Simulation summary

PET-OMat-S (machine-learned potential) predicts that NiRhF₆ (space group R3̄, #148) (biaxially strained by +1.2% in the (0001) plane) has an energy relative to the unstrained structure of 0.438 meV per atom and a mean in-plane normal stress in the tension-positive convention of 0.452 GPa. DFT-PBEsol gives Sc₃In₃Al₂N₈ (space group P2/m, #10) (uniaxially strained by -2% along [010]) an energy relative to the unstrained structure of 4.769 meV per atom and a tension-positive uniaxial stress of -7.037 GPa. optPBE-vdW predicts that tin(IV) oxide (space group Pbca, #61) (biaxially strained by +0.5% in the (001) plane) has an energy relative to the unstrained structure of 0.446 meV per atom and a mean in-plane normal stress in the tension-positive convention of 1.472 GPa. MACE-MPA-0 (machine-learned potential) predicts that BeCdZn2S4 (space group R3m) (+1.5% biaxial strain in the (0001) plane) has an energy relative to the unstrained structure of 3.566 meV per atom and a mean in-plane normal stress in the tension-positive convention of 1.854 GPa. r2SCAN+D3(BJ)-ATM predicts that FrGaO₂ (space group I4̄2d, #122) (biaxially strained by -2.4% in the (001) plane) has an energy relative to the unstrained structure of 6.044 meV per atom and a mean in-plane normal stress in the tension-positive convention of -2.152 GPa. SevenNet-l3i5 (machine-learned potential) predicts that InAl₄N₂P₃ (space group R3m, #160) (+3% biaxial strain in (101̄0), no Poisson relaxation) has an energy relative to the unstrained structure of 18.38 meV per atom and a mean in-plane normal stress in the tension-positive convention of 5.361 GPa. DFT-PBEsol predicts that Al2BAs3 (space group P3m1) (+3% biaxial strain in the (0001) plane) has an energy relative to the unstrained structure of 17.46 meV per atom and a mean in-plane normal stress in the tension-positive convention of 4.524 GPa. r2SCAN+rVV10 gives InMoO₄F (space group C2/m, #12) (under uniaxial strain of +3% in the [001] direction, other dimensions fixed) (remark: doubtful: it relaxed to a cell whose proportions differ from the given one's by over 8%) an energy relative to the unstrained structure of 1.076 meV per atom and a tension-positive uniaxial stress of 0.700 GPa. PET-OMAD-S (machine-learned potential) predicts that sinoite (disilicon dinitride oxide) (+4.5% biaxial strain in (001), no Poisson relaxation) has an energy relative to the unstrained structure of 56.42 meV per atom and a mean in-plane normal stress in the tension-positive convention of 16.31 GPa. rVV10 gives In₂GaF₅ (space group I4mm, #107) (uniaxially strained by +2% along [110]) an energy relative to the unstrained structure of 0.179 meV per atom and a tension-positive uniaxial stress of 0.144 GPa. PET-OMAD-S (machine-learned potential) predicts that LiIrSe₂ (space group R3̄m, #166) (biaxially strained by -1.5% in the (112̄0) plane) has an energy relative to the unstrained structure of 2.787 meV per atom and a mean in-plane normal stress in the tension-positive convention of -1.644 GPa. DFT-PBEsol predicts that boron nitride (space group F4̄3m, #216) (uniaxially strained by -1% along [001]) has an energy relative to the unstrained structure of 1.399 meV per atom and a tension-positive uniaxial stress of -7.217 GPa. HSEsol gives MgCdPt₂In₂ (space group P4̄m2, #115) (+2% biaxial strain in (001), no Poisson relaxation) (remark: doubtful) an energy relative to the unstrained structure of 10.38 meV per atom. DFT (r2SCAN) predicts that brownmillerite-type Sr₂In₂O₅ (+2.4% biaxial strain in (100), no Poisson relaxation) has an energy relative to the unstrained structure of 13.18 meV per atom and a mean in-plane normal stress in the tension-positive convention of 5.320 GPa. DFT (r2SCAN) gives YScIn₂N₄ (space group C2/m, #12) (biaxially strained by -1.2% in the (001) plane) an energy relative to the unstrained structure of 3.934 meV per atom and a mean in-plane normal stress in the tension-positive convention of -4.252 GPa. DFT-PBEsol predicts that SrMgSe₂ (space group R3̄m, #166) (biaxially strained by +1% in the (0001) plane) has an energy relative to the unstrained structure of 1.424 meV per atom and a mean in-plane normal stress in the tension-positive convention of 0.949 GPa. PET-OMat-S (machine-learned potential) gives silicon(IV) selenide (space group I4̄2d, #122) (biaxially strained by +3.6% in the (001) plane) an energy relative to the unstrained structure of 3.932 meV per atom and a mean in-plane normal stress in the tension-positive convention of 0.754 GPa. DFT (r2SCAN) predicts that ordered GaP₀.₈Sb₀.₂ (space group Imm2, #44) (biaxially strained by -0.5% in the (100) plane) has an energy relative to the unstrained structure of 0.593 meV per atom and a mean in-plane normal stress in the tension-positive convention of -0.889 GPa. DFT-PBEsol gives stannite Cu₂HgSnS₄ (uniaxially strained by -2.4% along [100]) an energy relative to the unstrained structure of 1.509 meV per atom and a tension-positive uniaxial stress of -0.943 GPa. PET-OMat-S+D3(BJ) (machine-learned potential) gives ceria (CeO2) (space group Fm-3m) (+2% biaxial strain in the (001) plane) an energy relative to the unstrained structure of 12.35 meV per atom and a mean in-plane normal stress in the tension-positive convention of 7.244 GPa. PET-OMat-S (machine-learned potential) predicts that Ru₂AlSi (space group Fm3̄m, #225) (uniaxially strained by +1% along [110]) has an energy relative to the unstrained structure of 1.082 meV per atom and a tension-positive uniaxial stress of 2.680 GPa. GFN1-xTB (tight binding) gives In2AlGaP3As (space group Cm) (+1% biaxial strain in the (010) plane) an energy relative to the unstrained structure of 1.745 meV per atom and a mean in-plane normal stress in the tension-positive convention of 1.191 GPa. vdW-DF2 gives Mg₂Al₂Te₄Se (space group P3̄m1, #164) (uniaxially strained by -0.5% along [11̄00]) an energy relative to the unstrained structure of 0.138 meV per atom and a tension-positive uniaxial stress of -0.255 GPa. DFT-PBEsol gives BaCa₂P₂ (space group P3̄m1, #164) (under uniaxial strain of +3% in the [112̄0] direction, other dimensions fixed) an energy relative to the unstrained structure of 5.970 meV per atom and a tension-positive uniaxial stress of 2.099 GPa.